Calculated properties

We ran hybrid DFT (HSE06) on triclinic Zn₁₁CdS₂Se₁₀ [P1] (mid pair) and found that its minimum distance between the two cadmium atoms is 5.636 Å. We ran DFT (r2SCAN) on Y4Hf4Zn7Cd [I4/mmm] (middle pair) and found that its minimum distance between the two cadmium atoms is 3.724 Å. We ran DFT (r2SCAN) on Mg9CdAu6 [P-31m] (far pair) and found that its minimum distance between the two cadmium atoms is 4.606 Å. When rhombohedral Sc₂₅Cd₂N₂₇ [R-3m] (distant dopant pair) is calculated with DFT (r2SCAN), the minimum distance between the two cadmium atoms is 5.532 Å. When triclinic Zn₈CdSe₉ [P1] (distant dopant pair) is calculated with hybrid DFT (HSE06), the minimum distance between the two cadmium atoms is 7.857 Å. We ran r2SCAN+D3(BJ) on hexagonal CdIn₇Se₈ [P-6m2] (closely spaced impurity pair) and found that its minimum distance between the two cadmium atoms is 4.636 Å.